Computed values

At the LDA level, Ca2ZnO3 in Immm (on the lattice of Sr2ZnO3) (remark: without LO-TO splitting) shows a top optical phonon of 568 cm⁻¹. According to LDA, HfZrCN in P4/mmm (remark: without LO-TO splitting) has a top optical phonon of 562 cm⁻¹. According to SevenNet-0 (machine-learned potential), NiHf4 in #87 (at 6 GPa) (remark: without LO-TO splitting) has a top optical phonon of 140 cm⁻¹. According to r2SCAN+D3(BJ), CuC2N2Se2 in P-1 (remark: without LO-TO splitting) has a top optical phonon of 2173 cm⁻¹. At the r2SCAN level, AlBN2 in #31 (-1% equibiaxial strain in (001)) (remark: without LO-TO splitting) shows a top optical phonon of 1024 cm⁻¹. At the r2SCAN+rVV10 level, PbBr3 in C2/m (+2.25% shear strain between [100] and [010]) (remark: without LO-TO splitting) shows a top optical phonon of 231 cm⁻¹. According to r2SCAN, Sn8PtCu in #21 (remark: without LO-TO splitting) has a top optical phonon of 151 cm⁻¹. At the PET-OMat-S (machine-learned potential) level, WMoTa2C3 in #160 (remark: without LO-TO splitting) shows a top optical phonon of 656 cm⁻¹. According to r2SCAN, Si5C4Ge in Cm (remark: without LO-TO splitting) has a top optical phonon of 807 cm⁻¹. At the SevenNet-l3i5 (machine-learned potential) level, Ca2SrP2 in #164 (remark: without LO-TO splitting) shows a top optical phonon of 253 cm⁻¹. According to PBEsol, ZrKSbO5 in #15 (constrained to the KZrPO5 lattice) (remark: without LO-TO splitting) has a top optical phonon of 891 cm⁻¹. At the PBEsol level, CaSrBa2 in #99 (remark: without LO-TO splitting) shows a top optical phonon of 127 cm⁻¹.